Computed values

1. N2O* → NO* + N* on Ru(0001) with 1.9 chd per nm², 1.59 nm² cell, chd: 1,3-cyclohexadiene: harmonic transition-state theory on rev-vdW-DF2 (remark: this method missed its lab check on clean surfaces' barriers) log10 of the forward rate constant in s⁻¹ (200 °C) 10.8, log10 of the forward rate constant in s⁻¹ (300 °C) 11.1, log10 of the forward rate constant in s⁻¹ (400 °C) 11.4, log10 of the backward rate constant in s⁻¹ (300 °C, per site at unit coverages) -5.5, log10 of the reaction probability per collision from the gas (300 °C, if the layer doesn't block it) 0.0
2. CHN(CH)CH2CH2N* dissociation to CHN(CH)CH2CHN* + H* on the CoSi2(110) surface exposing both Co and Si: harmonic transition-state theory on RPBE//rev-vdW-DF2 log10 of the forward rate constant in s⁻¹ (200 °C) -1.9, log10 of the forward rate constant in s⁻¹ (300 °C) 0.7, log10 of the forward rate constant in s⁻¹ (400 °C) 2.5, log10 of the backward rate constant in s⁻¹ (300 °C, per site at unit coverages) 9.5
3. reaction Ir(C2H4)2(acac)* + H* → Ir(C2H4)2* + Hacac* on Ir(100), Hacac: acetylacetone (enol), acac: acetylacetonate: harmonic transition-state theory on optB88-vdW//rev-vdW-DF2 (remark: the same calculation in rev-vdW-DF2 missed its lab check on barriers; the saddle is only one stage's, and another may be higher; DFT didn't follow the whole path; an earlier saddle may be higher) log10 of the forward rate constant in s⁻¹ (200 °C, per site at unit coverages) 2.9, log10 of the forward rate constant in s⁻¹ (300 °C, per site at unit coverages) 4.7, log10 of the forward rate constant in s⁻¹ (400 °C, per site at unit coverages) 5.9
4. reaction Ni(iPr-dad)2* → Ni(CH3CH(CH3)NCHCHNC(CH3)CH3)(iPr-dad)* + H* on Al/Ni-terminated NiAl(110) precovered with 4.9 C2H5 per nm², 1.64 nm² cell, iPr-dad: 1,4-diisopropyl-1,4-diazabutadiene: harmonic transition-state theory on optB88-vdW//rev-vdW-DF2 (remark: the same calculation in rev-vdW-DF2 missed its lab check on clean surfaces' barriers; the barrier may be too high, as the path starts above the reactants' lowest state; may be too fast, as any rise to the separated fragments isn't counted) log10 of the forward rate constant in s⁻¹ (200 °C) -2.2, log10 of the forward rate constant in s⁻¹ (300 °C) 0.4, log10 of the forward rate constant in s⁻¹ (400 °C) 2.3, log10 of the reaction probability per collision from the gas (300 °C, if the layer doesn't block it) -9.4
5. reaction Ru(acac)3* → Ru(acac)2* + acac* on Al-terminated RuAl(100) precovered with 22.3 Ru per nm², 1.61 nm² cell, acac: acetylacetonate: harmonic transition-state theory on r2SCAN+rVV10//rev-vdW-DF2 (remark: the same calculation in rev-vdW-DF2 missed its lab check on clean surfaces' barriers; the barrier may be too high, as the path starts above the reactants' lowest state; may include the slab's own magnetism; the search may have missed a lower arrangement of the layer; only an estimate, as no saddle converged; may be too fast, as any rise to the separated fragments isn't counted) log10 of the forward rate constant in s⁻¹ (200 °C) 7.0, log10 of the forward rate constant in s⁻¹ (300 °C) 8.1, log10 of the forward rate constant in s⁻¹ (400 °C) 8.9, log10 of the reaction probability per collision from the gas (300 °C) 0.0
6. step N2H4* + F* → NH2NH* + HF* on Rh(111) with a preadsorbed F coverage of 9.9 nm⁻², A = 1.01 nm²: harmonic transition-state theory on optB88-vdW//rev-vdW-DF2 (remark: the same calculation in rev-vdW-DF2 missed its lab check on clean surfaces' barriers) log10 of the forward rate constant in s⁻¹ (200 °C, per site at unit coverages) 7.0, log10 of the forward rate constant in s⁻¹ (300 °C, per site at unit coverages) 8.0, log10 of the forward rate constant in s⁻¹ (400 °C, per site at unit coverages) 8.8
7. N2H4* → 2 NH2* on N(CH3)2-precovered Mo(110) (2.7 N(CH3)2/nm²), A = 1.12 nm²: harmonic transition-state theory on r2SCAN+rVV10//rev-vdW-DF2 (remark: the same calculation in rev-vdW-DF2 missed its lab check on clean surfaces' barriers) log10 of the forward rate constant in s⁻¹ (200 °C) 11.2, log10 of the forward rate constant in s⁻¹ (300 °C) 11.6, log10 of the forward rate constant in s⁻¹ (400 °C) 11.8, log10 of the backward rate constant in s⁻¹ (300 °C, per site at unit coverages) -16.7
8. reaction HfCp2* → Hf(Cp)* + (Cp)* on Hf/N-terminated HfN(100): harmonic transition-state theory on optB88-vdW//rev-vdW-DF2 (remark: the same calculation in rev-vdW-DF2 missed its lab check on barriers; DFT didn't follow the whole path) log10 of the forward rate constant in s⁻¹ (200 °C) 3.4, log10 of the forward rate constant in s⁻¹ (300 °C) 5.2, log10 of the forward rate constant in s⁻¹ (400 °C) 6.5, log10 of the backward rate constant in s⁻¹ (300 °C, per site at unit coverages) 5.1
9. PH2* dissociating to PH* + H* on Al/Cu-terminated θ-CuAl2(101): harmonic transition-state theory on optB88-vdW//rev-vdW-DF2 (remark: the same calculation in rev-vdW-DF2 missed its lab check on barriers) log10 of the forward rate constant in s⁻¹ (200 °C) 5.9, log10 of the forward rate constant in s⁻¹ (300 °C) 7.2, log10 of the forward rate constant in s⁻¹ (400 °C) 8.1, log10 of the backward rate constant in s⁻¹ (300 °C, per site at unit coverages) 5.2
10. POF3* dissociation to PF3* + O* at the (111) surface of platinum: harmonic transition-state theory on r2SCAN+rVV10//rev-vdW-DF2 (remark: the same calculation in rev-vdW-DF2 missed its lab check on barriers; the barrier may be too low, as DFT didn't follow the whole path) log10 of the forward rate constant in s⁻¹ (200 °C) 5.3, log10 of the forward rate constant in s⁻¹ (300 °C) 6.3, log10 of the forward rate constant in s⁻¹ (400 °C) 7.0, log10 of the backward rate constant in s⁻¹ (300 °C, per site at unit coverages) 5.6, log10 of the reaction probability per collision from the gas (300 °C) -5.3
11. decomposition of Zr(CH3)Br3* to ZrBr3* + CH3* on D0₂₃-structured (I4/mmm) ZrAl3(110) with Al termination: harmonic transition-state theory on optB88-vdW//rev-vdW-DF2 (remark: the same calculation in rev-vdW-DF2 missed its lab check on barriers; the saddle has no imaginary mode on a rigid slab) log10 of the forward rate constant in s⁻¹ (200 °C) 7.2, log10 of the forward rate constant in s⁻¹ (300 °C) 8.4, log10 of the forward rate constant in s⁻¹ (400 °C) 9.2, log10 of the backward rate constant in s⁻¹ (300 °C, per site at unit coverages) 10.5
12. CH3CH2CH2CH2* → CH3CH2CH2CH* + H* on Si-terminated HfSi(210) (b < c < a): harmonic transition-state theory on rev-vdW-DF2 (remark: this method missed its lab check on barriers) log10 of the forward rate constant in s⁻¹ (200 °C) 6.5, log10 of the forward rate constant in s⁻¹ (300 °C) 7.7, log10 of the forward rate constant in s⁻¹ (400 °C) 8.6, log10 of the backward rate constant in s⁻¹ (300 °C, per site at unit coverages) 3.5
13. CH3N(C)CHCHO* dissociation to CH3N(C)CHCO* + H* at the (0001) surface of cobalt: harmonic transition-state theory on RPBE//rev-vdW-DF2 log10 of the forward rate constant in s⁻¹ (200 °C) 4.2, log10 of the forward rate constant in s⁻¹ (300 °C) 5.6, log10 of the forward rate constant in s⁻¹ (400 °C) 6.6, log10 of the backward rate constant in s⁻¹ (300 °C, per site at unit coverages) 3.9
14. reaction SiN(CH3)2* → N(CH3)2* + Si* on Ru/Si-terminated CsCl-type RuSi(110) precovered with 6.2 C per nm², A = 0.97 nm²: harmonic transition-state theory on rev-vdW-DF2 (remark: this method missed its lab check on clean surfaces' barriers; the surface itself rearranges; the layer rearranges into a higher form than its reference, and a lower one may exist; an adsorbed state may be short-lived; the saddle has no imaginary mode on a rigid slab; may include a further rebuilding of the surface; the barrier may be too low, as DFT didn't follow the whole path; the saddle is mainly another motion than the bond's breaking) log10 of the forward rate constant in s⁻¹ (200 °C) 4.1, log10 of the forward rate constant in s⁻¹ (300 °C) 5.6, log10 of the forward rate constant in s⁻¹ (400 °C) 6.6
15. reaction Al(N(CH3)2)(Me-amd)* → Al(Me-amd)* + N(CH3)2* on Al/Cu-terminated η2-CuAl(001) (axes b < c < a), Me-amd: N,N'-dimethylacetamidinate: harmonic transition-state theory on optB88-vdW//rev-vdW-DF2 (remark: the same calculation in rev-vdW-DF2 missed its lab check on barriers; the barrier may be too low, as DFT didn't follow the whole path) log10 of the forward rate constant in s⁻¹ (200 °C) -3.6, log10 of the forward rate constant in s⁻¹ (300 °C) -0.5, log10 of the forward rate constant in s⁻¹ (400 °C) 1.6, log10 of the backward rate constant in s⁻¹ (300 °C, per site at unit coverages) 3.5
16. the reaction SiBrCl2* → SiBrCl* + Cl* on Si-terminated Mo5Si3(110): harmonic transition-state theory on RPBE//rev-vdW-DF2 log10 of the forward rate constant in s⁻¹ (200 °C) 10.9, log10 of the forward rate constant in s⁻¹ (300 °C) 11.2, log10 of the forward rate constant in s⁻¹ (400 °C) 11.5, log10 of the backward rate constant in s⁻¹ (300 °C, per site at unit coverages) 3.8